Simulation summary

Crystal & Space group & Theory & Result \\
\hline
BaHfSb2O8 & P-3m1 & DD-RSH-CAM & strong-absorption onset (α = 10 μm⁻¹) 6.939 eV; reflectivity R(λ = 589 nm) 6.459 %; RI at 589 nm 1.681; extinction coefficient at 589 nm 0.000; RI at 193 nm 1.977; extinction coefficient at 193 nm 0.045 \\
W4S6TeSe & P1 & r2SCAN+D3(BJ) & m_h* (harmonic average over directions) 0.758 m_e \\